Calculated properties

| crystal | space group | theory | result |
|---|---|---|---|
| orthorhombic ZrCuInAl | Pmmm, no. 47 | PET-MAD-S 1.6 (machine-learned potential) | shear modulus (Hill average) 59.89 GPa; Young's modulus (Hill average) 150.0 GPa; Poisson's ratio (Hill average) 0.253; longitudinal speed of sound in a polycrystal 5.081 km/s; transverse speed of sound in a polycrystal 2.923 km/s; elastic Debye temperature 371.8 K |
| CrCu8 | I4/mmm | MACE-MPA-0 (machine-learned potential) | shear modulus (Hill average) 41.55 GPa; Young's modulus (Hill average) 112.4 GPa; elastic constant C11 206.1 GPa; elastic constant C12 62.70 GPa; elastic constant C13 117.2 GPa; elastic constant C33 140.1 GPa |
| hexagonal BaNiAs | P6̄m2, no. 187 | PET-OMat-S (machine-learned potential) | shear modulus (Hill average) 28.94 GPa; Young's modulus (Hill average) 74.62 GPa; elastic constant C11 107.2 GPa; elastic constant C12 54.80 GPa; elastic constant C13 24.69 GPa; elastic constant C33 110.7 GPa |
| Au2In3Sb | P-4m2 | PET-OMat-S (machine-learned potential) | shear modulus (Hill average) 8.03 GPa; Young's modulus (Hill average) 22.82 GPa; elastic constant C11 58.17 GPa; elastic constant C12 43.31 GPa; elastic constant C13 42.63 GPa; elastic constant C33 64.04 GPa |
| cubic ZrNbAl₄ | F4̄3m, no. 216 | PET-OMat-S (machine-learned potential) | shear modulus (Hill average) 86.43 GPa; Young's modulus (Hill average) 209.0 GPa; elastic constant C11 240.3 GPa; elastic constant C12 59.44 GPa; elastic constant C44 83.87 GPa; Poisson's ratio (Hill average) 0.209 |
| monoclinic Mg₃Te₂S | Cm, no. 8 | rVV10 | shear modulus (Hill average) 8.23 GPa; Young's modulus (Hill average) 22.00 GPa; highest zone-centre vibration of the computed cell 319.7 cm⁻¹; energy of mixing from MgTe and MgS in the R-3m structure 32.22 meV/atom; Poisson's ratio (Hill average) 0.337 |
| Li2ZrP2 | P-3m1 | PET-OMat-S (machine-learned potential) | shear modulus (Hill average) 45.89 GPa; Young's modulus (Hill average) 111.9 GPa; elastic constant C11 139.2 GPa; elastic constant C12 36.86 GPa; elastic constant C13 38.37 GPa; elastic constant C33 98.78 GPa |
| orthorhombic ordered Cd₀.₅Zn₀.₅S₀.₂₅Te₀.₇₅ | Amm2, no. 38 | PET-MAD-S 1.6 (machine-learned potential) | shear modulus (Hill average) 18.20 GPa; Young's modulus (Hill average) 48.26 GPa; Poisson's ratio (Hill average) 0.326; longitudinal speed of sound in a polycrystal 3.587 km/s; transverse speed of sound in a polycrystal 1.823 km/s; elastic Debye temperature 197.5 K |
| monoclinic InGaAlSb₃ | Cm, no. 8 | MACE-MPA-0 (machine-learned potential) | shear modulus (Hill average) 22.30 GPa; Young's modulus (Hill average) 57.74 GPa; highest zone-centre vibration of the computed cell 290.5 cm⁻¹; energy of mixing from Ga2AlSb3 and In2AlSb3 in the Cm structure 2.530 meV/atom; Poisson's ratio (Hill average) 0.294; Vickers hardness (empirical estimate) 3.368 GPa |
| tetragonal Pb₄CdTeSe₄ | I4/m, no. 87 | GFN1-xTB (tight binding) | shear modulus (Hill average) 27.13 GPa; Young's modulus (Hill average) 69.82 GPa; elastic constant C11 104.3 GPa; elastic constant C12 0.83 GPa; elastic constant C13 26.76 GPa; elastic constant C33 220.1 GPa |
| Ca2Cd2SiGe | Imma | PET-OMat-S (machine-learned potential) | shear modulus (Hill average) 28.40 GPa; Young's modulus (Hill average) 71.07 GPa; highest zone-centre vibration of the computed cell 225.4 cm⁻¹; energy of mixing from CaCdGe and CaCdSi in the P4/nmm structure 1.698 meV/atom; Poisson's ratio (Hill average) 0.252; longitudinal speed of sound in a polycrystal 4.274 km/s |
| Rb3KH4 | Cmmm | PET-OMat-S (machine-learned potential) | shear modulus (Hill average) 8.81 GPa; Young's modulus (Hill average) 20.90 GPa; Poisson's ratio (Hill average) 0.187; longitudinal speed of sound in a polycrystal 3.125 km/s; transverse speed of sound in a polycrystal 1.940 km/s; elastic Debye temperature 213.4 K |
| triclinic ordered Zr₀.₅Ti₀.₅VO₄ | P1, no. 1 | MACE-MPA-0 (machine-learned potential) | shear modulus (Hill average) 62.84 GPa; Young's modulus (Hill average) 165.7 GPa; highest zone-centre vibration of the computed cell 740.5 cm⁻¹; energy of mixing from ZrVO4 and TiVO4 in the Pc structure 11.51 meV/atom; Poisson's ratio (Hill average) 0.318; longitudinal speed of sound in a polycrystal 7.160 km/s |
| tetragonal MoNb₆Pd | I4/mmm, no. 139 | PET-MAD-S 1.6 (machine-learned potential) | shear modulus (Hill average) 52.61 GPa; Young's modulus (Hill average) 141.1 GPa; elastic constant C11 235.1 GPa; elastic constant C12 130.1 GPa; elastic constant C13 95.97 GPa; elastic constant C33 220.1 GPa |
| cubic CrVCoSi | F4̄3m, no. 216 | r2SCAN | shear modulus (Hill average) 138.2 GPa; Young's modulus (Hill average) 350.7 GPa; elastic constant C11 441.2 GPa; elastic constant C12 158.8 GPa; elastic constant C44 136.2 GPa; Poisson's ratio (Hill average) 0.269 |
| TlSeS | P21/c | PET-MAD-S 1.6 (machine-learned potential) | shear modulus (Hill average) 8.73 GPa; Young's modulus (Hill average) 23.51 GPa; Poisson's ratio (Hill average) 0.347; longitudinal speed of sound in a polycrystal 2.502 km/s; transverse speed of sound in a polycrystal 1.211 km/s; elastic Debye temperature 131.4 K |